First-principles data

1. InLuO3 (space group Ibca, No. 73): the study of doping limits (r2SCAN, against HSE06's band edges) p-type doping limit above the valence-band top 0.70 eV
2. NiSnB2O6 (space group R-3, No. 148): r2SCAN+U energy of formation -2.20 eV per atom
3. Nb8TiY7O32 (space group C2, No. 5): r2SCANh energy of formation -3.42 eV per atom
4. In5CuDy (space group P4/mmm, No. 123): LDA (remark: 4f moments left out) net moment 0.00 μB per atom
5. Zr5C4 (space group R-3m, No. 166), (0001) face: RPBE adsorption energy of H by RPBE -1.20 eV
6. NbBiBa3O8 (space group R3m, No. 160), treated as non-magnetic: r2SCANh theoretical least direct gap 3.21 eV, density 6.00 g/cm³
7. Ir6NbTi5 (space group Immm, No. 71): r²SCAN energy of formation -0.93 eV per atom
8. BiCsSiS4 (space group P21/c, No. 14): r²SCAN depth of the self-trapped hole's level 1.53 eV, hole self-trapping energy 0.53 eV